Crystal; Space group; Functional; Density [g/cm^3]; Signed distance to the hull of all other phases (positive above) [meV/atom]
Ca2MnSbO6; P21/c; r2SCAN+U+rVV10; 5.03; -15